Calculated properties

| Crystal | Space group | Method | Remark | Result |
|---|---|---|---|---|
| OsI₂F₂ | Cmmm, #65 | r2SCAN+rVV10 | - | net magnetic moment μ 0.0 μB/atom |
| Sr3Al2Ge4 | C2/m | DFT-r2SCAN | metallic, and in good metals electrons carry most of the heat | B/G 1.77; longitudinal speed of sound 4.33 km s⁻¹; transverse sound velocity 2.46 km s⁻¹; average speed of sound 2.73 km s⁻¹; characteristic Debye temperature Θ 277 K; minimum lattice thermal conductivity 0.60 W/(m·K) |
| MgNi₂O₄ | Cm, #8 | r2SCAN+U | - | E_VBM − E_VBM(opposite spin) 1.11 eV; energy of the other spin channel's band edge above the conduction band minimum 0.31 eV |
| SrPd2Al | P63/mmc | DFT-r2SCAN | - | interband contribution to ε2 at 0.5 eV 49; interband contribution to ε2 at 0.75 eV 18; interband contribution to ε2 at 1 eV 16; interband contribution to ε2 at 1.25 eV 7.6; interband contribution to ε2 at 1.5 eV 4.9; interband contribution to ε2 at 2 eV 4.4 |
| Li₂NpZrO₆ | R3, #146 | DFT-r2SCAN | - | effective mass of conduction electrons within the a–b plane 4.8 m_0; electron effective mass along [001] 4.2 m_0 |
| Sc₂Mn₃Ru | C2/m, #12 | DFT-r2SCAN | - | μ_Sc -0.22 μB; μ_Ru 0.10 μB |
| ZrH₂Se | R3m, #160 | DFT-r2SCAN | - | formation enthalpy -0.9 eV/atom |
| Pd₁₃In₂ | P-1, #2 | DFT-r2SCAN | - | mean Bader atomic volume of palladium 15.7 Å^3; mean Bader atomic volume of indium 14.3 Å^3 |